When tetragonal CuPt (P4mm, tetragonal) is calculated with OFR2, the density of states within about 0.2 eV of the Fermi level is 0.863 states/eV per atom. When TiRuCoP2 (I-4m2) is calculated with DFT-HSE06, the density of states within about 0.2 eV of the Fermi level is 0.354 states/eV per atom. When tetragonal InAg2Mg3 (P4/mmm, tetragonal) is calculated with SG4, the density of states within about 0.2 eV of the Fermi level is 0.279 states/eV per atom. When cubic Al4ScY (F-43m, cubic) is calculated with AM05+U, the density of states within about 0.2 eV of the Fermi level is 0.640 states/eV per atom. We ran r2SCAN+SOC on monoclinic InCu5 (C2/m, monoclinic) (-3% isotropic strain within the (001) plane) and found that its density of states within about 0.2 eV of the Fermi level is 0.292 states/eV per atom. When orthorhombic BiAuOTe (Cmme, orthorhombic) (under 1.5 GPa) is calculated with vdW-DF3-opt1, the density of states within about 0.2 eV of the Fermi level is 0.020 states/eV per atom. We ran DFT-PBEsol on Zr3C2 (R-3m) (on the lattice of Ta3C2) and found that its density of states within about 0.2 eV of the Fermi level is 0.419 states/eV per atom, its Drude plasma energy (mean over directions) is 3.704 eV, its Drude plasma energy (in the basal plane) is 3.624 eV, its Drude plasma energy (along c) is 3.859 eV, its resistivity times mean free path, ρλ (mean over directions) is 15.67 10⁻¹⁶ Ω m² and its resistivity times mean free path, ρλ (in the basal plane) is 16.54 10⁻¹⁶ Ω m². When tetragonal Ag2Nb3 (I4/mmm, tetragonal) is calculated with r2SCAN+SOC, the density of states within about 0.2 eV of the Fermi level is 0.644 states/eV per atom. When tetragonal PtScC2 (P4/nmm, tetragonal) (cell parameters taken from ScCoC2) is calculated with r2SCAN+rVV10, the density of states within about 0.2 eV of the Fermi level is 0.199 states/eV per atom. When hexagonal Cu4PtSr (P-6m2, hexagonal) is calculated with DFT-PBEsol, the density of states within about 0.2 eV of the Fermi level is 0.276 states/eV per atom, the shear modulus (Hill average) is 47.25 GPa, the Young's modulus (Hill average) is 124.5 GPa, the elastic constant C11 is 157.7 GPa, the elastic constant C12 is 78.67 GPa and the elastic constant C13 is 86.37 GPa. We ran DFT-HSE06 on hexagonal V2Ta3CN4 (P-6m2, hexagonal) and found that its density of states within about 0.2 eV of the Fermi level is 0.250 states/eV per atom. When rhombohedral Y2GeS (R-3m, rhombohedral) is calculated with DFT-PBEsol, the density of states within about 0.2 eV of the Fermi level is 0.297 states/eV per atom, the mean Fermi velocity is 4.446 10⁵ m/s, the shear modulus (Hill average) is 42.92 GPa, the Young's modulus (Hill average) is 109.0 GPa, the elastic constant C11 is 122.9 GPa and the elastic constant C12 is 53.93 GPa. We ran optPBE-vdW on tetragonal CuPd2Fe (P4/mmm, tetragonal) (ε_[001] = +1.5%, uniaxial) and found that its density of states within about 0.2 eV of the Fermi level is 0.707 states/eV per atom, its mean Fermi velocity is 4.310 10⁵ m/s, its spin polarisation near the Fermi level is -54.39 %, its largest spin moment on one atom is 3.000 μB, its energy relative to the unstrained cell is 0.471 meV/atom and its uniaxial stress, positive in tension is 0.998 GPa. We ran MS1 on rhombohedral NiLaO3 and found that its density of states within about 0.2 eV of the Fermi level is 0.292 states/eV per atom. When tetragonal Al3Ag2 (I4/mmm, tetragonal) is calculated with DFT-r2SCAN, the density of states within about 0.2 eV of the Fermi level is 0.228 states/eV per atom, the Drude plasma energy (mean over directions) is 8.323 eV, the Drude plasma energy (in the basal plane) is 9.745 eV, the Drude plasma energy (along c) is 4.232 eV, the resistivity times mean free path, ρλ (mean over directions) is 10.15 10⁻¹⁶ Ω m² and the resistivity times mean free path, ρλ (in the basal plane) is 7.534 10⁻¹⁶ Ω m². We ran SG4 on monoclinic AuRhTi (C2/c, monoclinic) and found that its density of states within about 0.2 eV of the Fermi level is 0.517 states/eV per atom. When trigonal GaNaSTe (P-3m1, trigonal) is calculated with DFT (LDA), the density of states within about 0.2 eV of the Fermi level is 0.639 states/eV per atom. We ran WC on monoclinic SiSn (Cm, monoclinic) (under 3 GPa) and found that its density of states within about 0.2 eV of the Fermi level is 0.073 states/eV per atom. When tetragonal AgAu2Nb (P4/mmm, tetragonal) is calculated with mBEEF, the density of states within about 0.2 eV of the Fermi level is 0.599 states/eV per atom and the mean Fermi velocity is 5.579 10⁵ m/s. We ran rVV10 on monoclinic SnHfS3Se (Pm, monoclinic) (cell parameters taken from TiSnS3Se) and found that its density of states within about 0.2 eV of the Fermi level is 0.182 states/eV per atom. When trigonal Co3Fe2Ge (P-3m1, trigonal) (-3% strain along [0001], no Poisson relaxation) is calculated with DFT-HSE06, the density of states within about 0.2 eV of the Fermi level is 0.110 states/eV per atom, the spin polarisation near the Fermi level is 99.97 %, the largest spin moment on one atom is 3.308 μB, the energy relative to the unstrained cell is 14.36 meV/atom and the uniaxial stress, positive in tension is -13.55 GPa. When 1T-TiSe2 (P-3m1) (+3.6% uniaxial strain along [11-20]) is calculated with rVV10, the density of states within about 0.2 eV of the Fermi level is 0.342 states/eV per atom, the mean Fermi velocity is 3.001 10⁵ m/s, the energy relative to the unstrained cell is 8.434 meV/atom and the uniaxial stress, positive in tension is 3.257 GPa. When rhombohedral Sc2PC (R-3m, rhombohedral) (cell parameters taken from Sc2PO) is calculated with DFT-HSE06, the density of states within about 0.2 eV of the Fermi level is 0.430 states/eV per atom and the mean Fermi velocity is 5.879 10⁵ m/s. We ran optPBE-vdW on orthorhombic Ga2NSb (Pmc2_1, orthorhombic) (+2.4% strain along [100], no Poisson relaxation) and found that its density of states within about 0.2 eV of the Fermi level is 0.223 states/eV per atom, its energy relative to the unstrained cell is 3.623 meV/atom and its uniaxial stress, positive in tension is 2.424 GPa.